| Formula | Symmetry | Case | Theory | Volume [Å³/atom] |
|---|---|---|---|---|
| Y6InBiO2 | Fm-3m, #225 | under uniaxial strain of +0.5% in the [110] direction | PBEsol | 21 |
| Ti4ZnPt | Cmmm | - | SevenNet-l3i5 (machine-learned potential) | 16 |
| Co2NiAl | P4/mmm | at 12 GPa | HSE06 | 11 |
| B4N3As | P3m1, #156 | biaxial ε_∥ = -1.2%, (0001) plane | r²SCAN | 7 |
| Ba2NiLi | R3m, #160 | - | vdW-DF3-opt2 | 34 |
| ordered LaAl0.75Ga0.25 | Cm, #8 | - | MACE-MPA-0 (machine-learned potential) | 29 |
| FeCu4S4 | I-42m, #121 | at 3 GPa | r²SCAN | 16 |
| Be2CdZn2S5 | R3m, #160 | biaxial ε_∥ = +3%, (11-20) plane | r²SCAN | 19 |